DFT results

r²SCAN-D4//ωB97X-D3(BJ) gives the gas-phase oxidative addition Ir(EtCp)(CO) + NH3 → IrH(EtCp)(NH2)(CO) (remark: the same calculation in ωB97M-V missed its lab check on activation energies; strong spin-orbit coupling is left out) an activation enthalpy at 298 K (from separated reactants, singlet path) of -48.0 kJ/mol.

rev-vdW-DF2 predicts that Ni(CO)₃ adsorbed on Si-terminated NiSi₂(111) precovered with 15.6 Ni per nm² (A = 1.15 nm²) (remark: this method missed its lab check on clean surfaces) has a formation energy (against Ni(s), CH4(g), H2O(g) and H2(g)) of 3.16 eV.

HSE06 ΔSCF on r²SCAN geometries gives the (F_O + Hf_La) complex in hexagonal La₂O₃ [P3̄m1] (charge +2, on the O site with 6 La at 2.73 Å, atom: F with 5 La at 2.64 to 2.76 Å, 6 O at 2.96 to 3.19 Å and 1 Hf at 3.24 Å, part of the defect) (remark: such values missed their lab check, which had only other elements) a core-level F 1s binding-energy shift (relative to F on O's site at charge +1) of -0.14 eV.

PBEsol + non-self-consistent spin-orbit coupling on rescaled r²SCAN geometries gives a free-standing 0.46 nm thick (111) film of Mo [Im-3m] (5 atomic layers, 300 K, current along [1-21]) (remark: not checked against measurements; very sensitive to the Fermi level) a ballistic conductance per width (Fermi level shifted by +0.1 eV) of 1.03 G₀/nm.

r²SCAN-D4/SMD//B3LYP-D4 predicts that rupture of the Zr–O linkage of Zr(OH)₃-OZr(OH)₃ (a molecular model of ZrO₂) in water on attack by HO₂⁻ (whose O–O linkage stays intact) (3 further explicit waters, etchant at 1 mol/L, a second alternative to the lowest path found, a path on which the metal first binds the new group) (remark: this method missed its lab check; the metal has fewer neighbors than in many solids, so may react far more easily than its film; the metal may hold too few waters; ωB97M-V's barriers on metals are below measured ones; forms with a further bridge, which can be much lower, were left out) has a Gibbs energy barrier at 25 °C (largest rise from the reactants or any minimum reached first) of 34.4 kJ/mol.

HSE06 ΔSCF on r²SCAN+rVV10 geometries predicts that an F atom (bonded to W, and to Hf of the surface) of intact adsorbed WF6 on F-terminated m-HfO₂(1̄11) (18.3 F nm⁻²) (adsorbed at a surface density of 0.76 × 10¹⁴ per cm²) (remark: its lab check passed, but had no case like this; the surface is metastable, as it has a lower form; a bond of the surface opens) has a core-level F 1s binding energy (from the vacuum level of the adsorbate-free surface, calibrated to one measured line) of 693.48 eV.

optB88-vdW on rev-vdW-DF2 geometries predicts that an ordered monolayer of the alkyne C8H6 (R-C≡CH → RCC* + ½ H2, R = phenyl) on clean Al(111) single-crystal surface (grafting density 4.15 molecules/nm², 2 per simulation cell) (remark: not checked against measurements; a thicker slab binds a little more weakly) has a reaction energy per molecule (from the uncoated surface and the gas, negative if favourable) of -1.16 eV.

harmonic transition-state theory on optB88-vdW//rev-vdW-DF2 predicts that the bond-breaking step CH₃CH₂OH* → CH₃CHOH* + hydrogen adatom on ruthenium (0001) with a preadsorbed CO density of 9.8 nm⁻² (A = 1.02 nm²) (remark: the same calculation in rev-vdW-DF2 missed its lab check on clean surfaces' barriers; the barrier may be too high, as the path starts above the reactants' lowest state) has a log10 of the forward rate constant in s⁻¹ (200 °C) of -1.6, a log10 of the forward rate constant in s⁻¹ (300 °C) of 0.9 and a log10 of the forward rate constant in s⁻¹ (400 °C) of 2.6.

RPBE on rescaled rev-vdW-DF2 geometries gives the P adatom on the Si-terminated NbSi₂(101̄2) surface (P areal density 1.0 nm⁻², minimum-energy site) (remark: the same calculation in rev-vdW-DF2 missed its lab check on pure metals) an adsorption energy (P taken from gaseous PH3 minus 3/2 H2, negative if exothermic) of -1.10 eV.

HSE06 predicts that the W_C defect in diamond (C) (spin magnetic moments of 0 and 1 μB in charge states -2 and -3, respectively) (remark: an unsure charge correction; such values missed their lab check) has an emission width at 0 K (hole capture at charge -3) of 0.11 eV.

HSE06 gives an As monovacancy near the interface of Al₂O₃-capped, Ga-terminated GaAs(001) (d = 7.6 Å from interface 1 on the GaAs side, upper GaAs (001) face with cation termination contacting Al₂O₃, 4×Ga coordination) (remark: one site in one model; a metastable level; the defect moves or rebonds away from this site; not converged with the cell's size; this method missed its lab check) a transition level above valence band of GaAs (-2/-3) of 0.70 eV, a transition level below conduction band of GaAs (-2/-3) of 0.55 eV, a transition level above valence band of amorphous Al2O3 (-2/-3) of 3.42 eV and a transition level below conduction band of amorphous Al2O3 (-2/-3) of 2.01 eV.

HSE06 predicts that the (Ge_Ga + Li_Ga) complex in GaN (minimum-energy configuration at every charge state) (remark: its two charges lie on unlike sites or axes; not checked against measurements) has a transition level above valence band (+1/0) of 0.26 eV, a pressure coefficient of the transition level's height above the valence band (+1/0) of -10 meV/GPa and a pressure coefficient of the transition level's depth below the conduction band (+1/0) of 48 meV/GPa.